DFT results

Mn-decorated Σ3(112)/[1$\bar{1}$0] STGB in fcc-Cu, occupying Cu lattice sites, 1.6 solutes per nm² / DFT-r2SCAN / shortest Mn–Cu interatomic distance 2.54 Å / QTAIM (Bader) atomic charge of the Mn solute 0.73 e / expansion normal to the boundary relative to the clean boundary 0.03 Å / Mn solute magnetic moment 3.98 Bohr magnetons